First-principles data

Task: estimate the r²SCAN result for VZrSi [P4/nmm].
Answer: electrical resistivity of a square nanowire 8 nm wide at 300 K (r2SCAN, with any SOC correction) 32.1 μΩ-cm, Drude relaxation time at 300 K (r2SCAN, with any spin-orbit correction) 20.3 fs, phonon contribution to the resistivity at 77 K from Ziman's formula with the r2SCAN functional and any spin-orbit coupling (SOC) correction 1.65 μΩ-cm, plasma frequency (r2SCAN, with any SOC correction) 3.68 eV, temperature coefficient of resistivity (TCR) due to electron-phonon scattering at 300 K 0.402 % per K and ρ_max/ρ_min over directions (r2SCAN, SOC-corrected where applicable) 2.31

Q: What does r²SCAN give for the (013) surface of Pd4SnSb3 [Imm2]?
A: The surface energy σ is 0.88 J/m^2.

Task: estimate the r²SCAN result for Gd4NaS5 [I4/m].
Answer: largest local moment 7.03 μ_B, magnetization 0.00 T, magnitude of the spin polarization at the Fermi level 0.00 % and magnetic energy difference ΔE = E_other − EFM (lowest-energy other order) -33 meV per magnetic atom

Q: What does r²SCAN give for Zr2Sr3O7 [I4/mmm]?
A: The net magnetization is 0.00 μB per atom.